[r²SCAN] ordered K0.25Rb0.75LiTe [Pmm2, orthorhombic]: energy relative to the I4mm order = -0.269 meV/atom
[PET-OMAD-S (machine-learned potential)] GaAl4N2P3 [I-4m2, tetragonal]: elastic constant C44 = 73.05 GPa, Poisson's ratio (Hill average) = 0.294, Vickers hardness (empirical estimate) = 8.092 GPa, longitudinal speed of sound in a polycrystal = 7.628 km/s, transverse speed of sound in a polycrystal = 4.120 km/s, elastic Debye temperature = 546.7 K